LaRuF7 (space group P21/c) by r2SCAN+rVV10 (remark: the magnetic order is undecided) -> max. atomic moment 1.14 μB, magnetisation μ<sub>0M</sub> 0.00 T, magnetic energy difference ΔE = E<sub>other</sub> − E<sub>FM</sub> (lowest-energy other order) 0.0 meV per magnetic atom
Zr<sub>4</sub>C<sub>3</sub> (space group R-3m, No. 166) by DFT (r2SCAN) -> max. atomic moment 0.09 μB, magnetisation μ<sub>0M</sub> 0.00 T, modulus of the electron spin polarization P(E<sub>F</sub>) 0.00 %, magnetic energy difference ΔE = E<sub>other</sub> − E<sub>FM</sub> (lowest-energy other order) -10 meV per magnetic atom
Fe<sub>4</sub>Ta<sub>2</sub>O<sub>9</sub> (space group C2, No. 5) by r2SCAN+U+rVV10 -> max. atomic moment 3.44 μB, magnetisation μ<sub>0M</sub> 0.00 T, magnetic energy difference ΔE = E<sub>other</sub> − E<sub>FM</sub> (lowest-energy other order) -13 meV per magnetic atom
Ru2FeAl (space group Fm-3m) by DFT (r2SCAN) -> max. atomic moment 3.11 μB, magnetisation μ<sub>0M</sub> 0.00 T, modulus of the electron spin polarization P(E<sub>F</sub>) 0.00 %, magnetic energy difference ΔE = E<sub>other</sub> − E<sub>FM</sub> (lowest-energy other order) -52 meV per magnetic atom